| formula | symmetry | case | functional | remark | E<sub>surf</sub> [J/m2] |
|---|---|---|---|---|---|
| (001)-oriented SrAl<sub>2</sub>ThO<sub>6</sub> surface | Cmcm, #63 | - | r²SCAN | - | 1.77 |
| (CO<sub>2</sub>)<sub>2</sub>(SO<sub>3</sub>) | P2<sub>1</sub>, #4 | (012) surface | r2SCAN+rVV10 | - | 0.13 |
| (10-10)-oriented ZnMoN<sub>2</sub> surface | P6<sub>3</sub>mc, #186 | - | r²SCAN | - | 2.05 |
| (110)-oriented MgCuAs surface | F-43m, #216 | - | r²SCAN | perhaps lowered by a distortion | 0.89 |
| (20-1)-oriented BaPdPt<sub>2</sub> surface | Cm, #8 | - | r²SCAN | - | 1.10 |
| (001)-oriented BaCaPd<sub>4</sub>Si<sub>4</sub> surface | P4/mmm, #123 | terminated at a different atomic plane | r²SCAN | - | 0.89 |
| (001)-oriented LiCuZnTe<sub>2</sub> surface | Cm, #8 | - | r²SCAN | - | 0.19 |
| (100)-oriented CdSb<sub>2</sub>O<sub>4</sub> surface | P4<sub>2</sub>/mbc, #135 | - | r²SCAN | - | 0.41 |
| (01-12)-oriented Mg<sub>3</sub>Sn<sub>3</sub>O<sub>6</sub>N<sub>2</sub> surface | R-3m, #166 | - | r²SCAN | - | 1.39 |
| (10-1)-oriented Hf<sub>2</sub>ZrTa<sub>2</sub>Fe<sub>2</sub>Os<sub>5</sub>Ir<sub>3</sub>Al<sub>5</sub> surface | C2, #5 | spin-unpolarized | r²SCAN | - | 2.95 |
| (211)-oriented InAsS<sub>4</sub> surface | I-4, #82 | - | r2SCAN+rVV10 | - | 0.41 |
| (001)-oriented CePa<sub>3</sub>C<sub>4</sub> surface | P4/mmm, #123 | - | r2SCAN+rVV10 | - | 1.25 |